- gaseous IF3, name: iodine trifluoride: G0W0@ωB97X-D3(BJ)//ωB97X-D3(BJ) (remark: not checked against measurements) ionization energy of occupied level 9, counted from the highest, degenerate levels grouped 24.4 eV, ionization energy of occupied level 10, counted from the highest, degenerate levels grouped 36.3 eV, ionization energy of occupied level 11, counted from the highest, degenerate levels grouped 38.2 eV
- gaseous CHFBr2, name: dibromofluoromethane: G0W0@ωB97X-D3(BJ)//ωB97X-D3(BJ) (remark: not checked against measurements) ionization energy of occupied level 9, counted from the highest, degenerate levels grouped 22.1 eV, ionization energy of occupied level 10, counted from the highest, degenerate levels grouped 25.2 eV, ionization energy of occupied level 11, counted from the highest, degenerate levels grouped 26.8 eV, ionization energy of occupied level 12, counted from the highest, degenerate levels grouped 38.9 eV